methylated amorphous SiO2 (a model of SiOCH), with 2.8 Si-CH3 and 1.4 OH per nm², reaction C10H23Si* + H2 → C10H24Si + H* at a full inhibitor layer of (dimethylamino)dimethyl(octyl)silane (bound by SiMe2(nOct)(NMe2) + H* → SiC10H23* + C2H7N; 0.7 per nm²), 1.45 nm² cell, gas at 10 Pa by transition-state theory on HSE06-D3(BJ)//r2SCAN+rVV10 (remark: r2SCAN+rVV10 missed its lab check on layers' densities and losses; crowded by its periodic images; one patch of a glass that a learned potential made; the slab may have a lower form) => Arrhenius E$_a$ of the reaction from the adsorbed state at 250 °C 2.62 eV, common logarithm of the forward reaction rate coefficient (per second, from the adsorbed state) at 250 °C -14.2, log10 of the rate constant of the reverse reaction in s⁻¹ at 250 °C -4.0, log10 of the reaction probability per surface collision at 250 °C -27.1
a-HfO$_2$ with an OH site density of 6.7 sites/nm², reaction O-H* + HfCl4 → O-HfCl3* + HCl at a full inhibitor layer of hexafluoroacetylacetone (enol) (bound by Hhfac + OH* → C5HO2F6* + H2O; 2.5 per nm²), less one molecule per cell,, at a gas pressure of 10 Pa, in a 1.19 nm² simulation cell by transition-state theory on optB88-vdW//r2SCAN+rVV10 (remark: not checked against measurements; one patch of a glass that a learned potential made; the reference layer relaxed to a lower form; with estimated vibrations) => Arrhenius E$_a$ of the reaction from the adsorbed state at 250 °C 0.55 eV, common logarithm of the forward reaction rate coefficient (per second, from the adsorbed state) at 250 °C 7.8, log10 of the rate constant of the reverse reaction in s⁻¹ at 250 °C 10.3, Arrhenius activation energy for desorption of the gaseous product at 250 °C 0.51 eV, log10 of the first-order rate constant for desorption of the gaseous product in s⁻¹ at 250 °C 9.3, log10 of the reaction probability per surface collision at 250 °C 0.0
Ru(0001) with 1 ML of H in fcc hollow sites, reaction MoOCl4 → MoOCl3* + Cl*, at a gas pressure of 10 Pa, in a 1.01 nm² simulation cell by transition-state theory on r2SCAN+rVV10 (remark: this method missed its lab check on sticking probabilities; another reaction may be faster; crowded by its periodic images; the adsorbed molecule is an ion; the saddle may be that of another motion) => Arrhenius E$_a$ of the reaction from the adsorbed state at 250 °C 0.55 eV, log₁₀ of the Arrhenius prefactor for the surface reaction starting from the adsorbed state, in s⁻¹, at 250 °C 12.6, common logarithm of the forward reaction rate coefficient (per second, from the adsorbed state) at 250 °C 7.3, log10 of forward reaction events per site per second at 250 °C, disregarding the reverse reaction 3.7
clean W(110) surface, reaction MoO2(acac)2 → MoO(acac)2* + O* (MoO2(acac)2 = bis(acetylacetonato)dioxomolybdenum) at a full inhibitor layer of aniline (bound by aniline → C6H6N* + ½ H2; 2.7 per nm²), at a gas pressure of 10 Pa, in a 1.48 nm² simulation cell by transition-state theory on optB88-vdW//r2SCAN+rVV10 (remark: not checked against measurements; a higher saddle may lie on the way; from a constrained structure, not a true saddle; with estimated vibrations) => Arrhenius E$_a$ of the reaction from the adsorbed state at 250 °C 0.67 eV, common logarithm of the forward reaction rate coefficient (per second, from the adsorbed state) at 250 °C 7.0, log10 of the rate constant of the reverse reaction in s⁻¹ at 250 °C 7.5, log10 of forward reaction events per site per second at 250 °C, disregarding the reverse reaction 4.1
pristine TiN(100), reaction Mo(cht)(CO)3 → Mo(cht)(CO)2* + CO* (and then CO leaves to the gas; Mo(cht)(CO)3 = tricarbonyl(cycloheptatriene)molybdenum) at a full inhibitor layer of bis(dimethylamino)dimethylsilane (bound by SiMe2(NMe2)2 → SiC4H12N* + C2H6N*; 1.1 per nm²), less one molecule per cell,, at a gas pressure of 10 Pa, in a 1.78 nm² simulation cell by transition-state theory on r2SCAN+rVV10 (remark: not checked against measurements; a spectator ligand has slipped on or left its metal; with estimated vibrations) => Arrhenius E$_a$ of the reaction from the adsorbed state at 250 °C 0.71 eV, log₁₀ of the Arrhenius prefactor for the surface reaction starting from the adsorbed state, in s⁻¹, at 250 °C 13.1, common logarithm of the forward reaction rate coefficient (per second, from the adsorbed state) at 250 °C 6.2, log10 of the rate constant of the reverse reaction in s⁻¹ at 250 °C 5.0, log10 of the reaction probability per surface collision at 250 °C 0.0
clean Cu(111) surface, reaction [C8H17O3P]H* + HfCl4 → [C8H17O3P]HfCl3* + HCl at a full inhibitor layer of octylphosphonic acid (bound by OctPO3H2 → PC8H18O3* + ½ H2; 5.4 per nm²), less one molecule per cell,, at a gas pressure of 10 Pa, in a 1.48 nm² simulation cell by transition-state theory on rev-vdW-DF2//r2SCAN+rVV10 (remark: not checked against measurements; from a constrained structure, not a true saddle; the reference layer relaxed to a lower form; the top may be a constrained point on the way into the layer; with estimated vibrations) => Arrhenius E$_a$ of the reaction from the adsorbed state at 250 °C 1.20 eV, common logarithm of the forward reaction rate coefficient (per second, from the adsorbed state) at 250 °C 0.5, log10 of the reaction probability per surface collision at 250 °C -14.5